Mo2Se3Te, sheet
functional: GGA-PBE
calculated E$_{g}$ (direct): 1.329 eV

In$_{2}$CdSe$_{4}$ in Aem2
functional: MACE-MPA-0 (machine-learned potential)
atomic volume: 31 Å^3/atom

CsAgF3 in I4/mcm, +0.8% biaxial strain in the (001) plane
functional: r2SCAN meta-GGA
out-of-plane strain normal to (001): -0.633 %

cotunnite-type CaH$_{2}$, -2.4% (010) biaxial strain, out-of-plane dimension fixed
functional: WC
remark: doubtful: the result may have an error that comes from the set-up or the analysis
average electron effective mass: 0.71 m_0

In2Ga6Se5S3 in P3m1, at 1.5 GPa
functional: PET-OMat-S+D3(BJ) (machine-learned potential)
atomic volume: 23 Å^3/atom

GaAl4As5 in R3m
functional: PET-OMat-S (machine-learned potential)
wavenumber of the lowest-lying optical phonon at the Brillouin zone centre (negative if imaginary): 47.71 cm-1

TiZrHf$_{2}$O$_{8}$ in Amm2
functional: GGA-PBEsol
a-axis length: 3.523 Å
b: 7.032 Å
lattice constant c: 10.29 Å
calculated density: 8.130 g cm⁻³
mean distance to the closest neighbouring atom: 2.001 Å

Ru$_{2}$Mo in Fd-3m
functional: RPBE
DOS within ~0.2 eV of E$_{F}$: 1.415 states/eV per atom